Computed values

| Compound | Symmetry | Method | Magnetic moment [μB per atom] |
|---|---|---|---|
| lanthanum cobalt iridium germanide (La2CoIr3Ge4) | P-4m2, No. 115 | r2SCAN | 0.00 |